Calculated properties

CaPdAuAg (I-4m2), (100) surface, 8.3 Å film; HSE; WF: 3.2 eV
(1 0 0)-oriented CrCu$_8$ surface (I4/mmm, tetragonal), film 7.6 angstroms in thickness; GGA-PBEsol; WF: 4.6 eV
(1 1 0)-oriented Sc$_5$Co$_4$Pd surface (P4/mmm, tetragonal), film 6.5 angstroms in thickness; EV93; WF: 3.4 eV
(10$\bar{1}$1)-oriented Ba$_2$Ca$_7$ surface (P$\bar{3}$1m, trigonal), film 10.1 angstroms in thickness; optB88-vdW; WF: 1.2 eV